## TaNbVN3 (space group P3m1), neutral Nb-on-vanadium antisite defect (Nb_V), 24-atom cell, from the pure elements
PBE results
remark: doubtful: it includes the strain energy of another functional's geometry
defect formation energy: 0.22 eV

## Zn2SeTe (space group P3m1), neutral Se interstitial, under +3% of biaxial strain in the (0001) plane, 36-atom cell, from the pure elements
optB88-vdW results
remark: doubtful: it includes the strain energy of another functional's geometry
defect formation energy: 1.81 eV

## TaSi4C5 (space group P3m1), neutral O interstitial, 40-atom cell, from the pure elements
PBEsol results
defect formation energy: -1.50 eV

## TaNbN (space group P3m1), neutral N vacancy (V_N), 27-atom cell, from the pure elements
PET-OMat-S (machine-learned potential) results
defect formation energy: 2.51 eV

## V2Si3C5 (space group P3m1), neutral Si vacancy (Vac_Si) (site 2 of 3), 40-atom cell, from the pure elements
r2SCAN results
remark: doubtful: it includes the strain energy of another functional's geometry
defect formation energy: 6.10 eV

## ordered Ge0.75Si0.25 (space group Cm), neutral Ge vacancy (V_Ge) (site 8 of 9), 36-atom cell, Si-rich
PBE results
defect formation energy: 2.42 eV

## HfNb3O8 (space group R-3m), neutral Nb vacancy (site 2 of 2), 36-atom cell, from the pure elements
PBEsol results
defect formation energy: 0.53 eV

## α-cristobalite SiO2, neutral O vacancy (V_O), 24-atom cell, O-rich
LDA results
defect formation energy: 5.59 eV